Simulation summary

At the GGA-PBE level, LaSc3N4 in Cmmm (P-1 order) shows a density of 5.139 g/cc, a mean NN distance of 2.320 angstrom, a unit cell dimension a of 6.733 angstrom, a unit cell dimension b of 9.488 angstrom and a unit-cell parameter c of 3.336 angstrom.
According to r²SCAN, Nb2CSi in R-3m has a density of 6.610 g/cc, a mean NN distance of 2.327 angstrom, a unit cell dimension a of 3.206 angstrom, a unit-cell parameter c of 19.13 angstrom and a mean bond length between the Nb site and its 3 nearest neighbours of 2.191 angstrom.